Simulation summary

Task: estimate the r²SCAN ΔSCF result for an O atom (of a hydroxyl; neighbours Zn at 2.00 Å (which has 4 O), Ga at 2.17 Å (5 O), In at 2.17 Å (5 O); H at 0.977 Å; 0.98 Å from the defect) at interstitial H (charge -1; as a hydroxyl; nearest metals Zn at 2.3 Å, In at 2.6 Å, In at 2.7 Å, In at 2.8 Å and Ga at 2.9 Å) in amorphous InGaZnO$_4$ with a low mass density of 4.75 g cm⁻³ (remark: a learned potential made the glass; metals trap two of the electrons, and in HSE06 such forms are almost never as stable as charge +1; includes a lasting rearrangement of the glass; without the cell's charged background, about 0.2 eV higher per unit of positive charge).
Answer: ΔBE(O 1s) relative to the O mean in the defect-free film 1.29 eV